PBE predicts that In3PAsSb [P3m1, trigonal] (remark: without LO-TO splitting) has a maximum zone-center phonon frequency (no LO-TO splitting) of 280 cm^-1.
PBEsol gives InCu3O2 [R-3m] (remark: without LO-TO splitting) a maximum zone-center phonon frequency (no LO-TO splitting) of 610 cm^-1.
PBE predicts that CoPt2Ni [Pmmm] (remark: without LO-TO splitting) has a maximum zone-center phonon frequency (no LO-TO splitting) of 224 cm^-1.
MACE-MPA-0 (machine-learned potential) gives zinc tin telluride (ZnSnTe3) [R3m, rhombohedral] (remark: without LO-TO splitting) a maximum zone-center phonon frequency (no LO-TO splitting) of 131 cm^-1.
MACE-MPA-0 (machine-learned potential) predicts that yttrium scandium nitride (YSc4N5) [C2/m, monoclinic] (remark: without LO-TO splitting) has a maximum zone-center phonon frequency (no LO-TO splitting) of 613 cm^-1.
PET-OMat-S (machine-learned potential) gives NiZnSn2 [P-3m1] (remark: without LO-TO splitting) a maximum zone-center phonon frequency (no LO-TO splitting) of 222 cm^-1.
PET-OMat-S (machine-learned potential) gives intermetallic TiNb2Al9 [C2/m, monoclinic] (remark: without LO-TO splitting) a maximum zone-center phonon frequency (no LO-TO splitting) of 375 cm^-1.
SevenNet-l3i5 (machine-learned potential) gives NbMoB4 [P6/mmm] (remark: without LO-TO splitting) a maximum zone-center phonon frequency (no LO-TO splitting) of 753 cm^-1.
PET-OMat-S+D3(BJ) (machine-learned potential) predicts that W2MoS4Se2 [Cm] (remark: without LO-TO splitting) has a maximum zone-center phonon frequency (no LO-TO splitting) of 425 cm^-1.
PET-OMat-S+D3(BJ) (machine-learned potential) predicts that Na4MgTe2Cl2 [I4/mmm, tetragonal] (remark: without LO-TO splitting) has a maximum zone-center phonon frequency (no LO-TO splitting) of 307 cm^-1.
PBE+D3(BJ) predicts that lead tin iodide (Pb3SnI8) [P2/m, monoclinic] (remark: without LO-TO splitting) has a maximum zone-center phonon frequency (no LO-TO splitting) of 129 cm^-1.
PET-MAD-S 1.6 (machine-learned potential) gives NaTlGeF6 [F-43m, cubic] (remark: without LO-TO splitting) a maximum zone-center phonon frequency (no LO-TO splitting) of 602 cm^-1.